First-principles data

Within SevenNet-0 (machine-learned potential), F2NbO4Ta (Imm2, #44) is found to have a mixing enthalpy with respect to Imma TaO2F and Imma NbO2F of -3.726 meV atom⁻¹.
Within DFT-PBEsol, Ta3NbO8F4 (Pmm2) is found to have a mixing enthalpy with respect to Imma TaO2F and Imma NbO2F of -0.833 meV atom⁻¹.